DFT results

## Hf$_2$Ti$_2$N$_3$ [C2/m]
SevenNet-0 (machine-learned potential) results
formation energy: -1.64 eV per atom

## (110)-oriented Pt$_3$Sn$_4$ surface [C2/m], t$_{film}$ = 8.0 Å
optB88-vdW results
remark: doubtful: it includes the strain energy of another functional's geometry
surface energy: 0.95 J/m²

## (110)-oriented YScAuAg surface [F-43m], t$_{film}$ = 7.4 Å
r2SCAN meta-GGA results
density of states within about 0.2 eV of the Fermi level: 0.891 states/eV per atom

## InB$_5$P$_3$As$_3$ [Cm], Si at the As position (next to 3 B and 1 In), 1 out of 9
r²SCAN-L results
density of states within about 0.4 eV of the Fermi level: 0.040 states/eV per atom

## Mn$_2$Cr$_6$Co [Immm]
r2SCAN meta-GGA results
remark: doubtful
volume: 13.4 Å³ per atom

## (11-20)-oriented V$_2$CoNi$_2$Si$_4$ surface [P3m1], t$_{film}$ = 7.5 Å
MACE-MPA-0 (machine-learned potential) results
surface energy: 1.61 J/m²

## (010)-oriented AgCd$_2$GaSe$_4$ surface [Cm], t$_{film}$ = 10.4 Å
HSE06 hybrid DFT results
mean distance to the nearest neighbour: 2.490 Å
distance between the film's outermost nuclei: 9.275 Å
shortest distance between two atoms: 2.318 Å

## Ti$_3$TaC$_2$N$_2$ [R-3m]
DFT (PBEsol) results
remark: without LO-TO splitting
highest zone-center phonon: 702 cm⁻¹

## Mg8Ag2In [Imm2], Sn substituting for In, 1 in 4
HSE06 hybrid DFT results
substitution energy: -0.11 eV

## Sr$_2$SnO$_4$ [Cmce]
rigid-ion Morse (force field) results
volume: 15.0 Å³ per atom

## NbVC [C2/m]
r2SCAN meta-GGA results
formation energy: -0.52 eV per atom

## Heusler NbRu$_2$Al, Cd at the Al position, 1 out of 8
HSE06 hybrid DFT results
substitution energy: 3.13 eV

## SrCa$_2$As$_2$ [P-3m1], Lu at the Ca position, 1 out of 12
HSE06 hybrid DFT results
remark: doubtful: it includes the strain energy of another functional's geometry
substitution energy: 0.74 eV

## CoAl [P3m1]
r²SCAN+rVV10 results
remark: doubtful: it includes the strain energy of another functional's geometry
formation energy: -0.09 eV per atom
experimental value: CoAl (B2, Pm-3m): formation enthalpy -108.4 kJ/mol

## MgSiPAs [I2$_1$2$_1$2$_1$]
MGGAC results
electron effective mass: 0.35 electron masses

## Li2PbS2Se [Cmc21]
DFT (PBEsol) results
electron effective mass: 0.69 electron masses

## RuPdPtO$_6$ [P312]
optB88-vdW results
magnetic moment: 0.21 μB per atom

## (010)-oriented Pt$_7$Cu$_4$ surface [P-1], t$_{film}$ = 9.2 Å
DFT (PBEsol) results
density of states within about 0.2 eV of the Fermi level: 1.030 states/eV per atom

## Pd3Ni5Ge4 [Pm], Pt substituting for Pd (site 1 of 3), 1 in 6
r2SCAN meta-GGA results
density of states within about 0.4 eV of the Fermi level: 0.476 states/eV per atom

## Hg$_2$Zn$_8$S$_2$Te$_7$Se [C2]
DFT-LDA results
computed band gap: 0.52 eV

## UFe2Si2 [#139]
DFT (PBEsol) results
lattice constant a: 3.903 Å
lattice constant c: 9.153 Å
experimental value: a = 3.951, c = 9.53 Å (ThCr2Si2 type)

## InSb-IV [Cmcm], Fe substituting for In (site 2 of 2), 1 in 12
MACE-MPA-0 (machine-learned potential) results
substitution energy: 1.47 eV

## ZrTi2Fe2Cu [I4mm]
DFT-LDA results
density of states within about 0.4 eV of the Fermi level: 0.806 states/eV per atom
energy of mixing from Zr3Fe2Cu and Ti3Fe2Cu in the P4/mmm structure: 33.00 meV/atom

## Ti$_6$Ir$_7$Al$_{16}$ [Fm-3m], neutral Ir vacancy (site 1 of 2), 29-atom cell, chemical potentials of the pure elements
DFT (PBEsol) results
formation energy: 2.77 eV